DFT results

* wurtzite AlN [P63mc], C on N's site next to Ga on Al's site, charge +1, spin 1, about C1 symmetry, nucleus: N with 4 Al at 1.85 to 1.93 Å, 3.14 Å from the atom with the most spin: DD-PBE0 on HSE06 geometries isotropic ¹⁴N hyperfine coupling a 1.95 MHz, axial ¹⁴N hyperfine coupling b (A∥ = a + 2b) 1.67 MHz, quadrupole coupling eQVzz/h of ¹⁴N 0.44 MHz, net spin on the atom (in its Voronoi cell) 0.057 electrons
* α-gallium nitride, Ag replacing Ga, charge +1, spin 3/2, about C3v symmetry, nucleus: N with 4 Ga at 1.93 to 1.96 Å, 4.93 Å from the atom with the most spin, mean of 6 alike: r2SCAN on HSE06 geometries (remark: in a test radical the isotropic part was over 25% off the all-electron value) isotropic ¹⁴N hyperfine coupling a 1.26 MHz, axial ¹⁴N hyperfine coupling b (A∥ = a + 2b) 0.74 MHz
* cubic boron nitride, pair made of S replacing N and a B vacancy defect, charge -1, spin 1/2, about C3v symmetry, nucleus: N with 4 B at 1.57 Å, 2.87 Å from the atom with the most spin, mean of 3 alike: PBEsol on HSE06 geometries isotropic ¹⁴N hyperfine coupling a 3.69 MHz, axial ¹⁴N hyperfine coupling b (A∥ = a + 2b) 1.09 MHz, quadrupole coupling eQVzz/h of ¹⁴N 0.19 MHz, net spin on the atom (in its Voronoi cell) 0.018 electrons
* β-silicon nitride, pair made of B replacing Si and Ti replacing Si, charge 0, spin 1/2, about Cs symmetry, nucleus: N with 1 B at 1.57 Å and 2 Si at 1.73 Å, 2.55 Å from the atom with the most spin, mean of 2 alike: PBEsol on HSE06 geometries isotropic ¹⁴N hyperfine coupling a 2.76 MHz, axial ¹⁴N hyperfine coupling b (A∥ = a + 2b) 2.70 MHz, quadrupole coupling eQVzz/h of ¹⁴N -2.16 MHz, net spin on the atom (in its Voronoi cell) 0.050 electrons